Relaxed structures from a DFT study of the reaction Se-Se + H2S → Se-SH + H-Se of one molecule with one Se-Se bond in amorphous GeSe2

They can include metastable forms, forms that only their symmetry keeps from distorting, and reference structures, such as a clean host or a free molecule. Many lattices were held, and may come from another functional. Learned potentials proposed many of the starting structures, and made any amorphous part.

A cell of the film with the gas or its products, at a minimum along the reaction's path (34 Ge, 2 H, 1 S and 68 Se atoms), relaxed in r2SCAN+rVV10:
105
Lattice="14.85 -0.4396 0.6758 -0.4417 14.331 0.0771 0.707 0.0677 14.2996" pbc="T T T"
Se 12.618 0.315 0.714
Se 2.922 4.027 0.966
Se 13.395 6.076 0.998
Se 6.719 3.326 1.057
Se 0.287 9.752 1.095
Ge 4.468 2.177 1.511
Ge 12.973 8.325 1.601
Se 10.251 3.312 1.706
Se 8.605 9.715 2.204
Ge 12.248 4.468 2.376
Se 3.028 13.045 2.438
Se 14.235 3.241 2.689
Se 6.42 6.947 2.682
S 12.738 11.989 2.707
Ge 13.303 1.089 2.881
Ge 8.886 7.262 2.852
Ge 6.334 4.643 3.011
Ge 5.278 11.983 2.973
Se 0.277 0.206 3.062
Se 3.192 8.483 3.061
H 11.506 12.361 3.13
Se 9.943 -0.127 3.169
Ge 0.868 8.898 3.22
Se 11.796 8.735 3.631
Se 1.776 1.927 3.693
Se 6.319 -0.058 3.755
Se 4.109 4.304 3.851
H 13.043 11.401 3.878
Se -0.004 6.812 3.957
Se 11.605 0.879 4.549
Se 7.93 3.704 4.491
Se 11.333 4.975 4.523
Ge 12.578 6.917 4.928
Se 0.48 10.521 4.915
Ge 7.897 13.855 4.963
Se 3.364 7.92 5.333
Se 4.012 11.879 5.393
Se 8.387 7.545 5.598
Se 8.002 11.544 5.582
Ge 1.194 2.234 5.994
Ge 2.536 10.051 6.021
Ge 4.441 3.795 6.141
Ge 7.763 5.289 6.218
Se 9.085 0.884 6.711
Se 1.835 0.097 6.85
Se 5.259 1.736 6.79
Se 13.703 2.332 6.808
Ge 5.992 11.454 6.788
Se 2.21 4.149 6.962
Se 12.196 7.719 7.128
Se 5.668 5.513 7.292
Ge 9.917 7.198 7.436
Se 5.848 9.192 7.402
Se 9.491 4.886 7.792
Se 2.184 10.776 8.238
Se 0.445 7.277 8.302
Se 5.572 13.176 8.326
Se 12.637 13.158 8.256
Ge 8.002 0.071 8.679
Ge 13.264 1.106 8.795
Ge 5.168 2.744 9.094
Ge 1.615 0.433 9.161
Ge 0.405 9.496 9.223
Se 9.334 8.56 9.301
Se 3.965 7.165 9.648
Se 11.271 1.965 9.734
Ge 5.792 8.7 9.738
Se 12.988 9.877 9.821
Se 7.319 1.87 10.008
Se 3.821 0.528 10.131
Se 7.622 7.22 10.173
Se 8.82 12.954 10.193
Se 0.648 6.004 10.264
Ge 13.239 12.185 10.307
Se 14.92 1.675 10.427
Se 0.606 12.82 10.441
Se 5.871 10.815 10.715
Ge 10.757 0.108 11.173
Ge 2.279 7.459 11.256
Se 12.102 7.025 11.449
Se 1.073 9.463 11.492
Se 2.44 3.569 11.678
Se 5.929 4.591 11.946
Se 9.173 4.275 11.97
Se 12.002 13.036 12.136
Ge 3.295 1.467 12.309
Se 9.481 9.812 12.511
Ge 11.166 5.219 12.688
Se 12.943 3.625 12.864
Ge 3.919 4.828 13.091
Ge 5.552 10.711 13.074
Se 3.375 11.639 13.067
Ge 11.215 8.357 13.206
Se 9.917 0.894 13.277
Se 5.421 1.001 13.409
Se 2.913 6.97 13.452
Ge 7.636 5.44 13.559
Se 1.946 0.273 13.83
Ge 11.804 2.049 14.225
Se 6.101 8.671 14.157
Se 7.158 12.117 14.153
Se 12.745 9.82 14.255
Ge 8.152 9.919 14.497
Ge 3.562 13.518 14.471
Se 10.58 6.565 14.629

A cell of the film with the gas or its products, at a minimum along the reaction's path (34 Ge, 2 H, 1 S and 68 Se atoms), relaxed in r2SCAN+rVV10:
105
Lattice="14.85 -0.4396 0.6758 -0.4417 14.331 0.0771 0.707 0.0677 14.2996" pbc="T T T"
Se 13.412 5.948 0.872
Se 2.872 4.081 0.999
Se 0.335 9.629 0.971
Se 6.666 3.372 1.051
Se 10.167 3.267 1.517
Ge 13.016 8.222 1.472
Ge 4.422 2.238 1.563
Ge 12.226 4.337 2.215
Se 8.542 9.825 2.175
Ge 13.051 0.849 2.482
Se 2.997 13.125 2.469
Se 14.135 2.95 2.588
Se 6.446 6.992 2.668
Ge 8.9 7.374 2.813
Ge 5.214 11.948 2.896
Se 13.791 13.11 2.896
Ge 6.341 4.692 3.013
Se 3.207 8.37 2.983
Ge 0.878 8.748 3.098
Se 9.819 13.376 3.442
Se 11.894 8.756 3.499
Se 6.426 -0.164 3.734
Se 1.83 1.868 3.917
Se 4.119 4.4 3.875
H 0.916 0.688 4.026
Se 11.436 0.923 4.211
Se 11.282 4.97 4.325
Se 7.918 3.683 4.467
Se 14.814 6.231 4.493
Ge 12.571 6.887 4.787
Se 0.434 10.352 4.793
Ge 7.965 13.582 4.933
S 13.716 12.963 5.112
H 12.573 13.711 5.212
Se 3.366 7.831 5.261
Se 3.955 11.792 5.322
Se 8.372 7.528 5.576
Se 7.935 11.33 5.682
Ge 2.478 9.952 5.918
Ge 4.469 3.803 6.142
Ge 1.254 2.278 6.162
Ge 7.808 5.26 6.206
Se 9.111 0.715 6.613
Se 5.24 1.706 6.724
Ge 5.873 11.349 6.779
Se 13.76 2.351 6.921
Se 1.839 0.114 6.989
Se 12.206 7.728 6.986
Se 2.289 4.191 7.079
Se 5.753 5.435 7.357
Ge 9.937 7.207 7.381
Se 5.692 9.089 7.391
Se 9.569 4.886 7.747
Se 2.116 10.729 8.121
Se 12.633 13.142 8.248
Se 0.402 7.204 8.279
Se 5.473 13.138 8.251
Ge 7.95 -0.034 8.567
Ge 13.267 1.082 8.847
Ge 5.183 2.684 9.045
Se 9.31 8.585 9.233
Ge 0.383 9.437 9.153
Ge 1.574 0.382 9.291
Se 3.942 7.013 9.647
Se 11.195 1.86 9.659
Ge 5.728 8.603 9.721
Se 12.967 9.811 9.727
Se 7.346 1.795 9.897
Se 8.732 12.811 10.059
Se 3.791 0.486 10.216
Se 7.639 7.218 10.152
Se 0.567 5.976 10.273
Ge 13.209 12.102 10.269
Se 0.546 12.723 10.484
Se 14.854 1.601 10.567
Se 5.582 10.733 10.664
Ge 10.642 -0.017 11.043
Ge 2.247 7.406 11.22
Se 12.037 7.073 11.407
Se 1.103 9.449 11.408
Se 2.411 3.595 11.665
Se 9.089 4.321 11.935
Se 5.881 4.564 11.964
Se 11.862 12.893 12.042
Ge 3.269 1.513 12.336
Se 9.431 9.824 12.494
Ge 11.092 5.262 12.618
Se 12.82 3.62 12.685
Se 9.71 0.888 13.049
Ge 5.457 10.715 13.045
Ge 3.872 4.84 13.109
Se 3.301 11.697 13.09
Ge 11.169 8.382 13.191
Se 2.888 6.991 13.43
Se 5.376 1.047 13.463
Ge 7.573 5.474 13.541
Se 1.894 0.343 13.859
Ge 11.612 2.03 13.968
Se 6.05 8.693 14.141
Se 7.09 12.143 14.052
Se 12.78 9.796 14.195
Ge 8.089 9.967 14.465
Ge 3.504 13.567 14.504
Se 13.075 0.279 14.622
Se 10.57 6.571 14.612

A cell of the film after the reaction (34 Ge, 2 H, 1 S and 68 Se atoms), relaxed in r2SCAN+rVV10:
105
Lattice="14.85 -0.4396 0.6758 -0.4417 14.331 0.0771 0.707 0.0677 14.2996" pbc="T T T"
Se 12.355 0.081 0.6
Se 6.666 3.367 1.037
Se 2.896 4.16 0.967
Se 13.479 5.906 0.964
Se 0.314 9.644 0.996
Ge 4.395 2.282 1.53
Ge 13.025 8.173 1.516
Se 10.252 3.238 1.659
Se 8.627 9.739 2.161
Ge 12.293 4.316 2.328
Se 2.901 13.005 2.429
Se 14.208 2.919 2.499
Se 6.434 7.004 2.642
Ge 13.148 0.817 2.722
Ge 8.891 7.29 2.801
Ge 6.345 4.707 2.992
Se 3.208 8.465 3.035
Ge 5.187 12.012 2.972
Se 9.766 -0.095 3.113
Ge 0.875 8.849 3.146
S 12.781 11.813 3.086
Se 11.814 8.614 3.509
Se 14.238 13.437 3.496
Se 6.175 -0.014 3.73
Se 1.755 1.881 3.798
Se 4.133 4.38 3.827
Se 0.026 6.761 3.913
H 2.822 0.943 4.205
H 12.039 11.992 4.199
Se 7.942 3.72 4.439
Se 11.507 0.807 4.454
Se 11.423 4.843 4.493
Se 0.435 10.505 4.797
Ge 12.6 6.841 4.864
Ge 7.764 13.909 4.928
Se 3.34 7.915 5.315
Se 3.935 11.877 5.368
Se 7.897 11.594 5.523
Se 8.411 7.532 5.573
Ge 2.457 10.037 5.955
Ge 1.193 2.259 6.085
Ge 4.431 3.831 6.114
Ge 7.793 5.276 6.189
Se 8.987 0.917 6.671
Se 5.189 1.747 6.757
Se 13.702 2.343 6.793
Ge 5.918 11.466 6.768
Se 1.784 0.098 6.89
Se 2.219 4.194 7.002
Se 12.214 7.71 7.043
Se 5.713 5.487 7.299
Ge 9.943 7.187 7.402
Se 5.873 9.195 7.355
Se 9.53 4.871 7.753
Se 2.112 10.786 8.164
Se 12.609 13.162 8.198
Se 0.4 7.269 8.265
Se 5.474 13.191 8.296
Ge 7.908 0.089 8.632
Ge 13.23 1.105 8.768
Ge 5.103 2.761 9.067
Ge 1.566 0.421 9.205
Ge 0.36 9.491 9.172
Se 9.35 8.543 9.273
Se 3.944 7.144 9.569
Se 11.215 1.952 9.659
Ge 5.773 8.68 9.683
Se 12.938 9.854 9.772
Se 7.249 1.879 9.983
Se 7.618 7.213 10.124
Se 8.737 12.943 10.095
Se 3.764 0.542 10.161
Se 0.621 6.011 10.234
Ge 13.177 12.165 10.246
Se 14.863 1.67 10.429
Se 0.526 12.795 10.438
Se 5.733 10.789 10.672
Ge 10.671 0.091 11.083
Ge 2.272 7.469 11.184
Se 12.092 6.981 11.437
Se 1.079 9.479 11.423
Se 2.39 3.61 11.678
Se 9.138 4.286 11.925
Se 5.896 4.593 11.919
Se 11.891 12.989 12.048
Ge 3.225 1.507 12.325
Se 9.467 9.75 12.497
Ge 11.154 5.168 12.661
Se 12.894 3.53 12.799
Ge 5.516 10.728 13.049
Se 3.352 11.703 13.033
Ge 3.891 4.871 13.064
Se 9.794 0.901 13.155
Ge 11.197 8.297 13.203
Se 5.344 1.053 13.44
Se 2.918 7.029 13.383
Ge 7.611 5.46 13.512
Se 1.858 0.317 13.842
Ge 11.719 1.959 14.143
Se 6.068 8.691 14.142
Se 7.157 12.12 14.085
Se 12.792 9.718 14.215
Ge 8.131 9.926 14.475
Ge 3.481 13.562 14.474
Se 10.62 6.488 14.638

A cell of the film after the gas was taken out (34 Ge and 68 Se atoms), relaxed in r2SCAN+rVV10:
102
Lattice="14.85 -0.4396 0.6758 -0.4417 14.331 0.0771 0.707 0.0677 14.2996" pbc="T T T"
Se 12.621 0.27 0.76
Se 6.736 3.313 1.044
Se 2.946 4.016 0.957
Se 13.429 6.083 0.997
Se 0.296 9.8 1.071
Ge 4.491 2.156 1.482
Ge 13.001 8.34 1.582
Se 10.284 3.304 1.738
Se 8.573 9.708 2.213
Ge 12.274 4.489 2.386
Se 3.026 13.017 2.422
Se 14.245 3.232 2.722
Se 6.399 6.924 2.687
Ge 13.28 1.091 2.907
Ge 8.865 7.263 2.867
Ge 6.327 4.618 3.002
Se 3.196 8.509 3.044
Ge 5.282 11.985 2.986
Se 0.217 0.148 3.094
Se 9.936 -0.144 3.162
Ge 0.877 8.957 3.201
Se 11.814 8.835 3.58
Se 1.769 1.81 3.666
Se 6.306 -0.048 3.756
Se 4.095 4.253 3.837
Se -0.015 6.885 3.953
Se 7.936 3.704 4.485
Se 11.347 5.058 4.511
Se 11.587 0.849 4.56
Ge 12.573 7.023 4.905
Se 0.494 10.584 4.891
Ge 7.891 13.869 4.953
Se 3.353 7.936 5.317
Se 4.012 11.894 5.402
Se 8.359 7.555 5.605
Se 7.997 11.558 5.584
Ge 1.188 2.187 5.979
Ge 2.526 10.067 6.011
Ge 4.44 3.765 6.129
Ge 7.76 5.291 6.211
Se 9.074 0.899 6.708
Se 5.253 1.713 6.798
Se 13.705 2.304 6.797
Ge 5.993 11.465 6.794
Se 1.835 0.062 6.856
Se 2.194 4.123 6.912
Se 12.166 7.816 7.104
Se 5.654 5.5 7.268
Ge 9.908 7.219 7.429
Se 5.833 9.201 7.402
Se 9.5 4.901 7.778
Se 2.183 10.761 8.241
Se 0.421 7.268 8.299
Se 12.63 13.141 8.27
Se 5.577 13.174 8.349
Ge 8 0.088 8.679
Ge 13.265 1.093 8.796
Ge 5.163 2.746 9.091
Ge 1.614 0.415 9.167
Ge 0.397 9.487 9.223
Se 9.331 8.558 9.31
Se 3.965 7.154 9.642
Se 11.284 1.976 9.741
Ge 5.789 8.695 9.733
Se 12.98 9.871 9.842
Se 7.317 1.892 10.004
Se 3.818 0.521 10.132
Se 7.617 7.209 10.166
Se 8.818 12.976 10.199
Se 0.647 5.99 10.256
Ge 13.233 12.18 10.326
Se 14.926 1.667 10.42
Se 0.6 12.812 10.458
Se 5.883 10.804 10.716
Ge 10.761 0.122 11.183
Ge 2.279 7.446 11.247
Se 12.125 7.027 11.491
Se 1.073 9.449 11.49
Se 2.453 3.571 11.673
Se 5.946 4.598 11.938
Se 9.203 4.282 11.973
Se 11.995 13.038 12.149
Ge 3.298 1.466 12.307
Se 9.47 9.793 12.526
Ge 11.192 5.212 12.723
Se 12.964 3.604 12.899
Se 3.37 11.644 13.038
Ge 3.934 4.829 13.084
Ge 5.541 10.703 13.069
Ge 11.213 8.359 13.235
Se 9.929 0.896 13.296
Se 5.433 0.986 13.386
Se 2.916 6.965 13.444
Ge 7.654 5.438 13.555
Se 1.956 0.285 13.843
Se 6.078 8.66 14.152
Se 12.766 9.837 14.245
Se 7.144 12.105 14.157
Ge 11.824 2.023 14.262
Ge 8.128 9.905 14.505
Ge 3.57 13.509 14.459
Se 10.601 6.561 14.664

A cell of the film after the reaction (34 Ge, 2 H, 1 S and 68 Se atoms), relaxed in r2SCAN+rVV10:
105
Lattice="14.85 -0.4396 0.6758 -0.4417 14.331 0.0771 0.707 0.0677 14.2996" pbc="T T T"
Se 12.525 0.433 0.727
Se 13.335 6.207 0.816
Se 2.963 3.936 0.905
Se 0.173 9.918 0.879
Se 6.737 3.129 0.994
H 9.403 13.83 1.263
Ge 4.464 2.025 1.392
Ge 12.879 8.46 1.39
Se 10.196 3.513 1.483
S 9.192 12.532 1.567
Se 8.472 9.42 2.078
Ge 12.229 4.63 2.237
Se 3.199 13.051 2.398
Se 14.227 3.39 2.486
Se 6.261 6.713 2.602
Ge 8.721 6.999 2.772
Se 3.086 8.576 2.839
Ge 5.357 11.762 2.843
Ge 13.123 1.345 2.852
Ge 6.281 4.415 2.956
Ge 0.779 9.095 3.004
H 10.328 1.408 3.397
Se 11.665 8.964 3.363
Se 10.153 12.53 3.521
Se 1.592 1.758 3.631
Se 6.386 13.929 3.686
Se 14.719 -0.193 3.797
Se 4.061 4.035 3.804
Se 11.359 1.616 4.43
Se 7.949 3.579 4.428
Se 11.335 5.17 4.388
Se 14.714 6.615 4.47
Ge 12.456 7.205 4.721
Se 0.445 10.754 4.672
Ge 8.232 13.132 4.891
Se 3.218 7.992 5.112
Se 4.046 11.837 5.327
Se 8.154 7.464 5.455
Se 7.908 10.934 5.714
Ge 2.411 10.126 5.841
Ge 1.157 2.113 5.982
Ge 4.461 3.546 6.083
Ge 7.746 5.181 6.134
Se 9.431 0.243 6.598
Se 5.309 1.487 6.685
Ge 5.872 11.174 6.812
Se 13.71 2.289 6.866
Se 11.982 8.037 6.898
Se 1.352 14.299 6.886
Se 2.264 3.968 6.952
Se 5.657 5.288 7.227
Ge 9.774 7.287 7.251
Se 5.383 8.949 7.412
Se 9.549 4.95 7.661
Se 0.389 7.23 8.146
Se 2.028 10.78 8.08
Se 5.616 12.972 8.316
Se 12.613 13.069 8.26
Ge 7.668 14.123 8.623
Ge 13.256 1.011 8.803
Ge 5.271 2.52 8.978
Ge 1.599 0.292 9.133
Se 9.124 8.62 9.119
Ge 0.33 9.429 9.103
Se 11.222 1.834 9.666
Se 3.914 6.799 9.675
Ge 5.651 8.443 9.721
Se 7.473 1.713 9.754
Se 12.911 9.819 9.766
Se 3.804 0.347 10.103
Se 0.468 5.915 10.087
Se 7.608 7.126 10.104
Ge 13.203 12.104 10.315
Se 8.793 12.781 10.268
Se 14.924 1.544 10.435
Se 0.575 12.695 10.439
Se 5.579 10.589 10.644
Ge 10.731 0.004 11.142
Ge 2.151 7.269 11.143
Se 11.979 7.068 11.262
Se 1.093 9.357 11.345
Se 2.442 3.45 11.592
Se 9.145 4.257 11.867
Se 5.92 4.493 11.889
Ge 3.289 1.358 12.246
Se 12.012 13.011 12.154
Se 9.33 9.837 12.399
Ge 11.119 5.268 12.557
Se 12.917 3.677 12.689
Ge 3.892 4.726 13.016
Ge 11.12 8.425 13.019
Ge 5.39 10.539 13.011
Se 3.26 11.563 13.055
Se 9.875 0.955 13.172
Se 5.437 0.889 13.286
Se 2.764 6.813 13.358
Ge 7.607 5.303 13.519
Se 1.968 0.245 13.859
Se 5.967 8.456 14
Se 12.683 9.917 14.004
Ge 11.77 2.147 14.09
Se 6.991 11.917 14.151
Ge 8.004 9.707 14.384
Ge 3.585 13.439 14.434
Se 10.531 6.644 14.465

A cell of the film with the gas or its products, at a minimum along the reaction's path (34 Ge, 2 H, 1 S and 68 Se atoms), relaxed in r2SCAN+rVV10:
105
Lattice="14.4029 -0.4137 -0.1666 -0.4284 14.7986 0.2895 -0.1702 0.2859 14.8278" pbc="T T T"
Ge 5.47 6.888 0.205
Se 8.836 5.476 0.422
Se 5.284 4.506 0.471
Se 9.072 12.745 0.799
Se 9.586 1.967 0.959
Se 0.496 12.605 0.998
Se 5.777 11.351 1.108
Ge 6.891 13.414 1.318
Se 12.672 5.095 1.384
Ge 3.355 8.19 1.927
Se 13.426 8.967 2.073
Se 5.626 7.748 2.446
Se 0.615 1.611 2.489
Se 1.797 6.553 2.628
Ge 5.017 4.355 2.832
Ge 12.445 6.945 2.849
Se 2.524 10.156 2.881
Se 7.371 -0.083 3.019
Se 11.486 -0.111 3.046
Ge 4.414 11.568 3.033
Se 3.33 13.664 3.02
Se 4.498 2.019 3.132
Se 7.116 4.728 3.885
Se 10.302 7.198 3.899
Se 13.916 12.485 3.934
Ge 2.246 2.107 4.064
Ge 3.247 5.489 4.126
Ge 13.713 0.048 4.184
Se 13.715 6.524 4.835
Se 5.892 11.056 4.834
Ge 1.697 13.352 4.786
Ge 10.3 0.101 5.035
Se 11.268 3.526 5.216
Ge 6.641 13.268 5.177
Ge 6.293 1.775 5.326
Se 9.212 2.259 5.278
Se 1.859 4.052 5.348
Se 4.343 6.865 5.705
Se 2.213 0.541 5.833
Ge 11.756 7.48 5.783
Ge 6.096 5.23 5.989
Se 11.774 9.841 6.003
Se 8.817 12.884 6.03
Se 1.153 9.968 6.11
Se 2.574 11.793 6.372
Se 5.196 14.425 6.641
Se 12.063 0.425 6.761
Se 5.327 3.238 7.016
Se 7.913 6.321 7.053
Ge 13.732 10.202 7.339
Ge 11.693 4.2 7.48
Se 13.899 3.438 7.886
Se 11.409 6.536 7.919
Se -0.275 12.941 7.973
Se 1.706 6.843 8.089
Se 5.108 8.98 8.151
Ge 12.035 13.248 8.561
Se 10.479 11.529 8.726
Ge 10.753 1.037 8.768
Ge 6.749 7.366 8.83
Se 8.59 0.115 8.937
Se 6.742 11.46 8.945
H 3.925 12.553 8.971
Se 10.209 3.306 9.1
Ge 3.64 7.533 9.334
Se 13.446 9.276 9.508
S 3.023 11.75 9.562
Ge 8.625 12.65 9.756
Se 5.251 5.881 9.933
Ge 0.562 7.883 9.906
Se 12.389 -0.057 10.127
Se 2.311 0.215 10.066
Se 2.398 4.078 10.139
Se 8.562 8.265 10.087
Ge 0.053 4.396 10.311
H 3.855 11.47 10.579
Ge 7.308 10.149 10.872
Se 13.581 5.986 11
Se 2.496 8.52 11.145
Se 5.487 14.834 11.161
Ge 1.835 2.14 11.405
Se 14.018 2.368 11.836
Se 8.55 11.843 11.992
Ge 3.335 14.59 12.192
Se 9.496 0.526 12.302
Se 5.574 9.391 12.303
Se 7.116 3.419 12.448
Se -0.43 13.579 12.377
Ge 7.177 1.032 12.609
Se 10.929 4.321 12.843
Se 3.323 12.44 13.225
Se 3.122 1.583 13.32
Se 6.965 7.706 13.41
Se 11.3 8.033 13.404
Se 0.382 9.877 13.452
Ge 1.012 12.191 13.662
Ge 8.913 3.732 13.979
Se 11.278 11.313 14.28
Ge 12.857 13.069 14.318
Se 3.258 8.235 14.402
Ge 10.964 5.993 14.526
Ge 10.125 0.335 14.576
Ge 12.773 9.494 14.588
Se 12.494 0.415 14.653
Se 6.088 0.674 14.676

A cell of the film with the gas or its products, at a minimum along the reaction's path (34 Ge, 2 H, 1 S and 68 Se atoms), relaxed in r2SCAN+rVV10:
105
Lattice="14.4029 -0.4137 -0.1666 -0.4284 14.7986 0.2895 -0.1702 0.2859 14.8278" pbc="T T T"
Ge 5.464 6.951 0.273
Se 8.811 5.463 0.405
Se 5.257 4.569 0.525
Se 9.066 12.753 0.795
Se 9.619 1.974 0.922
Se 0.655 12.693 0.92
Se 5.632 11.466 1.018
Se 12.618 4.987 1.27
Ge 6.888 13.447 1.302
Ge 3.375 8.253 2.025
Se 13.445 8.765 2.138
Se 5.653 7.814 2.505
Se 0.713 1.506 2.657
Se 1.816 6.625 2.736
Ge 12.348 6.758 2.806
Ge 5.045 4.398 2.89
Se 7.48 -0.036 2.984
Se 2.573 10.205 3.048
Se 11.705 -0.248 3.068
Ge 4.474 11.611 3.07
Se 4.546 2.058 3.17
Se 3.454 13.713 3.261
Se 10.204 7.09 3.829
Se 7.156 4.83 3.909
Ge 2.34 2.079 4.208
Ge 3.275 5.519 4.19
Ge 13.875 -0.152 4.3
Se -0.107 12.751 4.308
Se 6.084 11.091 4.746
Se 13.544 6.224 4.789
Ge 10.474 0.031 5.022
Ge 6.788 13.321 5.149
Se 9.405 2.206 5.2
Se 11.438 3.496 5.215
Ge 2 13.351 5.17
Ge 6.477 1.908 5.266
Se 1.9 4.066 5.413
Ge 11.669 7.352 5.726
Se 4.356 6.898 5.771
Ge 6.138 5.301 6.028
Se 11.607 9.716 5.977
Se 8.944 12.842 5.996
Se 2.375 0.617 6.082
Se 0.691 9.479 6.233
Se 3.235 11.898 6.694
Se 5.521 14.588 6.675
Se 12.179 0.39 6.791
Se 5.465 3.273 7.029
Se 7.908 6.429 7.135
H 1.781 9.676 7.202
Ge 13.484 10.051 7.416
Ge 11.773 4.16 7.504
Se 11.425 6.486 7.907
Se 13.964 3.42 8.049
Se -0.33 12.773 8.004
Se 5.053 9.031 8.239
Se 1.693 6.749 8.283
H 4.097 13.659 8.538
S 3.018 12.84 8.646
Ge 12.067 13.239 8.634
Ge 10.796 1.02 8.756
Se 10.487 11.534 8.77
Se 8.632 0.101 8.925
Ge 6.72 7.436 8.914
Se 10.211 3.28 9.047
Se 6.687 11.514 9.054
Ge 3.608 7.58 9.45
Se 13.254 9.198 9.612
Ge 8.628 12.651 9.799
Se 5.241 5.953 10.047
Ge 0.504 7.911 10.008
Se 2.203 0.417 10.085
Se 12.424 -0.018 10.167
Se 8.543 8.324 10.156
Se 2.385 4.183 10.489
Ge 0.029 4.428 10.491
Se 5.881 0.061 10.856
Ge 7.298 10.202 10.96
Se 13.548 6.025 11.148
Se 2.434 8.764 11.125
Ge 1.758 2.186 11.623
Se 13.921 2.395 11.995
Se 8.615 11.86 12.043
Ge 3.271 14.608 12.124
Se 13.85 12.997 12.159
Se 9.477 0.544 12.283
Se 7.074 3.427 12.448
Se 5.561 9.455 12.384
Ge 7.152 1.046 12.6
Se 10.846 4.362 12.732
Se 3.222 12.313 12.766
Se 3.064 1.43 13.455
Se 6.94 7.742 13.452
Se 11.201 8.107 13.479
Se 0.37 9.811 13.543
Ge 1.003 12.135 13.581
Ge 8.894 3.731 13.95
Ge 12.91 13.054 14.348
Ge 10.139 0.329 14.549
Ge 10.916 5.99 14.456
Se 3.254 8.31 14.489
Se 11.322 11.321 14.542
Se 12.517 0.4 14.634
Se 6.092 0.718 14.678
Ge 12.768 9.449 14.683

A cell of the film after the reaction (34 Ge, 2 H, 1 S and 68 Se atoms), relaxed in r2SCAN+rVV10:
105
Lattice="14.4029 -0.4137 -0.1666 -0.4284 14.7986 0.2895 -0.1702 0.2859 14.8278" pbc="T T T"
Ge 5.521 6.942 0.278
Se 8.913 5.495 0.426
Se 5.358 4.558 0.542
Se 9.147 12.773 0.786
Se 9.68 1.987 0.938
Se 5.722 11.471 0.943
Se 0.719 12.73 0.876
Se 12.751 5.072 1.295
Ge 6.961 13.462 1.277
Ge 3.415 8.23 2.023
Se 13.509 8.887 2.092
Se 5.698 7.821 2.505
Se 0.828 1.415 2.688
Se 1.884 6.567 2.713
Ge 12.479 6.865 2.814
Ge 5.127 4.393 2.906
Se 7.58 -0.019 2.964
Se 2.635 10.215 2.999
Ge 4.572 11.586 2.997
Se 11.816 -0.224 3.1
Se 4.66 2.05 3.197
Se 3.571 13.702 3.192
Se 10.327 7.145 3.838
Se 7.231 4.865 3.922
Ge 2.447 2.034 4.228
Ge 3.334 5.486 4.201
Se 0.043 12.696 4.326
Ge 13.983 -0.184 4.371
Se 6.236 11.097 4.638
Se 13.728 6.471 4.792
Ge 10.531 0.068 5.014
Se 9.465 2.256 5.143
Ge 2.168 13.316 5.129
Ge 6.859 13.341 5.125
Se 11.541 3.499 5.208
Ge 6.588 1.894 5.285
Se 1.963 4.024 5.415
H 0.641 10.706 5.629
Ge 11.776 7.443 5.732
Se 4.393 6.88 5.784
Ge 6.206 5.313 6.038
Se 9.005 12.885 6.006
Se 2.508 0.555 6.086
Se 11.613 9.783 6.093
Se 3.523 11.841 6.504
Se 0.959 9.663 6.656
Se 5.577 14.591 6.663
Se 12.169 0.425 6.848
Se 5.57 3.266 7.034
Se 7.953 6.471 7.146
Ge 11.815 4.191 7.487
Ge 13.469 10.065 7.571
Se 11.492 6.518 7.888
Se 13.997 3.431 8.026
Se -0.406 12.811 8.053
Se 5.072 9.061 8.204
Se 1.668 6.815 8.285
S 2.989 12.349 8.558
H 2.063 11.378 8.747
Ge 11.997 13.267 8.675
Ge 10.797 1.081 8.793
Se 10.432 11.558 8.844
Se 8.634 0.166 8.918
Ge 6.737 7.48 8.906
Se 10.232 3.348 9.035
Se 6.649 11.575 9.079
Ge 3.621 7.623 9.419
Se 13.235 9.199 9.748
Ge 8.58 12.714 9.836
Se 2.323 0.371 9.989
Se 5.253 5.991 10.025
Ge 0.523 7.934 10.072
Se 12.398 0.007 10.206
Se 8.551 8.386 10.151
Se 2.451 4.154 10.374
Ge 0.099 4.423 10.461
Se 5.963 0.145 10.813
Ge 7.282 10.246 10.966
Se 2.481 8.778 11.14
Se 13.622 5.991 11.189
Ge 1.844 2.151 11.508
Se 14.031 2.368 11.95
Se 8.54 11.932 12.084
Ge 3.368 14.608 12.06
Se 9.535 0.575 12.287
Se -0.444 13.501 12.283
Se 5.569 9.443 12.392
Se 7.163 3.477 12.467
Ge 7.213 1.091 12.594
Se 3.303 12.318 12.72
Se 10.957 4.37 12.778
Se 3.13 1.436 13.367
Se 6.981 7.755 13.448
Se 11.301 8.113 13.444
Se 0.449 9.86 13.509
Ge 1.08 12.179 13.536
Ge 8.983 3.762 13.973
Ge 12.984 13.108 14.293
Se 11.387 11.371 14.399
Ge 11.02 6.021 14.483
Se 3.297 8.273 14.49
Ge 10.208 0.353 14.551
Se 12.586 0.436 14.632
Ge 12.832 9.508 14.63
Se 6.14 0.726 14.66
